Simulation summary

NaPb3Ta2O9 [P-3m1] by MACE-MPA-0 (machine-learned potential) -> volume 14 Å³/atom
Mn2STe [No. 26] by r2SCAN meta-GGA -> largest spin moment on one atom 4.490 μB
Pb2InPd2RuMg3 [No. 38] by DFT (PBEsol) (remark: without LO-TO splitting) -> highest zone-center phonon frequency 235 cm-1
VSi4C5 [No. 160], on the lattice of HfSi4C5 by LAK -> net magnetic moment 0.1 μB/atom
SnCaSrGeSe4 [No. 10] by PET-OMAD-S (machine-learned potential) -> volume 26 Å³/atom
zirconium nickel silicide ZrNiSi3 [No. 65] by MS0 (remark: doubtful: it includes the strain energy of another functional's geometry) -> formation energy -0.5 eV/atom
zirconium nitride Zr4N3 [No. 160], +1.6% biaxial strain in the (0001) plane, other dimensions held by DFT-LDA (remark: doubtful: the average over energy may be far from the value at the Fermi level itself, and can even change the other way) -> density of states within about 0.2 eV of the Fermi level 0.680 states/eV per atom
rubidium silver bromide RbAgBr3 [No. 87], +1% uniaxial strain along [100] by HSE06 hybrid DFT -> calculated band gap 0.0 eV